Simulation summary

trigonal CGeNbZr in P-3m1
functional: SCAN
electronic density of states near the Fermi level (within about 0.4 eV): 0.375 states/eV per atom

trigonal Hf4S5Se5Zr in P3m1, tellurium replacing sulfur (site 2 of 5), sublattice concentration 1/15
functional: r2SCAN+D3(BJ)
a-axis lattice constant: 3.708 Å
cell parameter along the c axis: 30.52 Å
mean distance between the dopant and its 3 nearest neighbours: 2.883 Å
ΔV/V (per-atom volumes): 1.652 %